Simulation summary

HSE06 run on oxygen interstitial (O_i) in a-In-Ga-Zn-O with In:Ga:Zn = 1:3:6, at a site where it rests at charge 0 as a peroxide ion, with O bonded to Zn at 2.04 Å, In at 2.27 Å, Zn at 2.34 Å, and O bonded to Zn at 1.99 Å, Zn at 2.12 Å (remark: a learned potential made the glass; not checked against measurements, and a related check on crystals missed; the RPA puts such levels lower in energy; one site in one model) finished: transition level (0/−2) below E_c = 1.07 eV
RPBE ΔSCF on r²SCAN+rVV10 geometries run on adsorbate-free Ir (111) facet, O atom (bonded to N, and to Ir of the surface) of intact adsorbed N2O, surface coverage 0.98 nm⁻² (remark: not checked against measurements; at best metastable, as a reacted form is lower) finished: O 1s binding energy shift relative to O bonded to N in gas-phase N2O (work function of the adsorbate-free surface added) = -5.85 eV
r2SCAN run on the (33-61) twin boundary in WC-type TaN finished: largest interstitial void radius, measured to the nearest nucleus = 2.15 angstrom
r²SCAN+rVV10 run on silicon (100)-(2×1) whose dimers each hold one OH and one hydrogen, with all OH on the same side of the row, etch step (*Si)2(*SiH)Si(OH) + HCl(g) → (*Si)(*SiH)SiCl(OH) + *SiH (HCl breaking the Si-Si back bond), surface unit cell of 1.18 nm² finished: interatomic Si-Cl distance in the activated complex (bond made by the reaction) = 2.11 angstrom, interatomic Si-H distance in the activated complex (bond made by the reaction) = 1.87 angstrom, chlorine-hydrogen distance in the transition-state geometry, for the bond that breaks = 2.44 angstrom, Si–Si distance at the saddle point, bond broken by the reaction = 3.32 angstrom, lower bound on the imaginary-mode wavenumber of the transition state = 1358 cm-1
HSE06 run on one excess H2O in molecular or dissociated (2 OH) form in a-InGaZnO4 with its density lowered to 5.53 g/cm³, at a site beside a void where it rests at charge 0 as two hydroxyls, with O bonded to In at 2.14 Å, In at 2.21 Å, In at 2.26 Å, and O bonded to In at 2.14 Å, In at 2.20 Å (remark: a learned potential made the glass; not checked against measurements, and a related check on crystals missed; one site in one model; includes a lasting rearrangement of the glass) finished: energy of two hydroxyls relative to the intact molecule = -0.57 eV
transition-state theory on r²SCAN+rVV10 (no better than guessing on published processes) run on bare TiN(100) versus amorphous SiO2 with 4.1 OH per nm², initial uptake of MoO2Br2 after the inhibitor acetylacetone (enol) (100 Pa; a full layer wherever it stays), partial pressure of the precursor: 10 Pa (remark: this method missed its lab check on sticking probabilities; first steps on ideal surfaces, not a film's selectivity; one patch of a glass that a learned potential made; the limits are for a further step that takes 1 s or no time; the slab has a lower form; this approach missed its lab check on selectivity; uptake on TiN(100) is rough) finished: lower bound on log₁₀(r_TiN(100)/r_SiO2) at 250 °C = -9.1, lower bound on log₁₀(r_TiN(100)/r_SiO2) at 400 °C = -10.0, lower bound on log₁₀(r_TiN(100)/r_SiO2) at 550 °C = -10.5, upper limit of the base-10 logarithm of the uptake rate on TiN(100) relative to SiO2 at 250 °C = 0.1, upper limit of the base-10 logarithm of the uptake rate on TiN(100) relative to SiO2 at 400 °C = -0.1, upper limit of the base-10 logarithm of the uptake rate on TiN(100) relative to SiO2 at 550 °C = -0.3
PBEsol on r²SCAN geometries run on amorphous Ti42C17N41 with one Ti atom replaced by Nb, mean across local environments, one per site (remark: not checked against measurements; a learned potential made the glass; sites were chosen for an easy hop of the host's atom) finished: impurity–vacancy binding energy with a neighboring V_Ti (positive values mean attraction) = 0.08 eV, energy barrier for hopping into an adjacent Ti vacancy = 1.78 eV, vacancy-hop activation energy relative to Ti self-diffusion (migration barrier difference minus binding energy) = 0.32 eV
r2SCAN run on Al1 N3 Ti4 in P63/mmc, no. 194, r2SCAN-relaxed structure finished: v_F (Fermi-surface average) = 3.16 ×10⁵ m/s